| crystal | symmetry | case | functional | remark | isotropic ⁶⁹Ga hyperfine coupling a [MHz] | axial ⁶⁹Ga hyperfine coupling b (A∥ = a + 2b) [MHz] |
|---|---|---|---|---|---|---|
| wurtzite GaN | P63mc | Cd on Ga's site next to a vacancy of N, charge +1, spin 1/2, about Cs symmetry, nucleus: Ga with 4 N at 1.93 to 1.99 Å, 6.23 Å from the atom with the most spin, mean of 2 alike | hybrid DFT (HSE06) | this charge is never the stable one; rough, as it's sensitive to the k-mesh; the isotropic part lacks core polarization | 21.8 | 1.43 |
| monoclinic Ga2O3 | - | Al_Ga-Be_Ga, charge +1, spin 1, on the Ga site with 4 O at a mean 1.84 Å and the Ga site with 6 O at a mean 2.00 Å, about C1 symmetry, nucleus: Ga with 6 O at 1.92 to 2.16 Å, 2.16 Å from the atom with the most spin | r2SCAN on HSE06 geometries | the isotropic part lacks core polarization; in a test radical the isotropic part was over 25% off the all-electron value | -20.4 | -0.53 |